DFT results

B3LYP-D4/C-PCM with no outer waters gives aqueous [PbF(OH)(H2O)2] (seesaw, singlet) a bond length from Pb to F of 2.220 Å, a bond length from Pb to hydroxide of 2.246 Å, a shortest bond length from Pb to water of 2.695 Å and a longest bond length from Pb to water of 2.708 Å.